We ran Boltzmann equation in r2SCAN+U on CuBe₃CoO₅ [No. 160] (temperature: 300) and found that its κl,avg at room temperature from r²SCAN+U is 115.5 W m-1 K-1, its r2SCAN+U BTE phonon thermal conductivity κph in the direction of poorest heat conduction at room temperature is 41.56 W m-1 K-1, its lattice thermal conductivity anisotropy κ_max/κ_min at room temperature (r2SCAN+U, BTE) is 3.67, its r2SCAN+U BTE mode-averaged phonon linewidth normalized by frequency at room temperature is 0.43 % and its relative contribution of phonon coherences to the lattice thermal conductivity at room temperature (BTE, r2SCAN+U) is 0.10 %.
When Al₂V₄O₁₃ [No. 12] is calculated with r2SCAN+U, the bulk elastic modulus is 158 GPa.
When Gd9Ti6NbO28 [Pm] is calculated with r²SCAN, the bulk elastic modulus is 150 GPa.
When LiZrPdIn [F-43m] (temperature: 600, bands: hse06, carriers: holes, doping: 19) is calculated with r2SCAN's bands fitted to HSE06's (with spin-orbit coupling), the input bandgap (HSE06+SOC) is 0.81 eV.
We ran r2SCAN+DMFT at 600 K with a fixed double counting, paramagnetic, from the conductivity under 0.5 eV on Dy₂FeB₆ [No. 51] (double counting: fixed, bands: r2scan, kelvin: 600, wavelength: 5000) and found that its plasma energy from the DMFT conductivity integrated up to 0.5 eV is 2.15 eV.
We ran r²SCAN on AlTiSbO₆ [No. 102] and found that its volume is 10.3 Å3/atom.
When ZrWRe₂N₆ [No. 63] (temperature: 300) is calculated with Boltzmann equation in the hybrid HSE06, the mean relative phonon linewidth at room temperature (BTE, HSE06) is 0.33 % and the proportion of lattice thermal conductivity due to interband phonon tunnelling at room temperature (Boltzmann transport, HSE06) is 0.47 %.
We ran r²SCAN on BaBi2O4 [C2/m] and found that its ε∞ is 4.69.